Calculated properties

DFT (PBE) run on BaSrHf2O6 (I4/mmm) finished: unit-cell parameter a = 5.913 Å, lattice constant c = 8.361 Å, ρ_calc = 7.703 g/cc, mean NN distance = 2.263 Å
DFT (PBEsol) run on Pb4S3Se (R-3m), (0001) biaxial strain, ε = -2% finished: unit-cell parameter a = 4.121 Å, lattice constant c = 42.09 Å, ρ_calc = 8.080 g/cc, mean NN distance = 2.946 Å, minimum first-shell distance around Se = 3.015 Å, maximum distance from Se to its first-shell neighbors = 3.015 Å
DFT (PBEsol) run on GeSi5 (I-4m2), at 1 GPa finished: unit-cell parameter a = 3.855 Å, lattice constant c = 16.33 Å, ρ_calc = 2.915 g/cc, mean NN distance = 2.354 Å, minimum first-shell distance around Ge = 2.380 Å, maximum distance from Ge to its first-shell neighbors = 2.380 Å
DFT (PBE) run on Cr3Au4Cu6 (P6_3/mmc) finished: unit-cell parameter a = 4.902 Å, lattice constant c = 17.92 Å
DFT (r2SCAN) run on Nb2MoRu9 (P4/mmm), -1.5% biaxial strain in the (110) plane finished: unit-cell parameter a = 3.847 Å, lattice constant c = 11.43 Å, ρ_calc = 11.69 g/cc, mean NN distance = 2.679 Å, minimum first-shell distance around Mo = 2.672 Å, maximum distance from Mo to its first-shell neighbors = 2.755 Å
PBE+U run on Ag6Cr2MnF18 (P-3m1) finished: unit-cell parameter a = 9.854 Å, lattice constant c = 4.796 Å
DFT (PBEsol) run on YSc2InN4 (Cm), +1% uniaxial strain along [100] finished: unit-cell parameter a = 21.43 Å, cell parameter along the b axis = 3.276 Å, lattice constant c = 5.681 Å, ρ_calc = 5.848 g/cc, mean NN distance = 2.277 Å, minimum first-shell distance around Sc = 2.219 Å
DFT (PBEsol) run on MgCdO2 (P4/mmm) finished: unit-cell parameter a = 3.201 Å, lattice constant c = 4.525 Å, ρ_calc = 6.043 g/cc, mean NN distance = 2.262 Å
DFT (PBEsol) run on Ag3Cu3Sn2 (Pmm2) finished: unit-cell parameter a = 4.514 Å, cell parameter along the b axis = 5.760 Å, lattice constant c = 4.962 Å, ρ_calc = 9.673 g/cc, mean NN distance = 2.751 Å
DFT (PBEsol) run on SiSn (Imm2), uniaxial strain ε = -1% along [100] finished: unit-cell parameter a = 4.177 Å, cell parameter along the b axis = 4.251 Å, lattice constant c = 30.08 Å, ρ_calc = 4.564 g/cc, mean NN distance = 2.554 Å, minimum first-shell distance around Si = 2.430 Å
PBE+D3(BJ) run on WSSe (R3m), at 1 GPa finished: unit-cell parameter a = 3.211 Å, lattice constant c = 18.39 Å, ρ_calc = 8.946 g/cc, mean NN distance = 2.449 Å, minimum first-shell distance around W = 2.409 Å, maximum distance from W to its first-shell neighbors = 2.529 Å
DFT (PBE) run on MoCoSi (F-43m) finished: unit-cell parameter a = 5.546 Å, ρ_calc = 7.124 g/cc, mean NN distance = 2.402 Å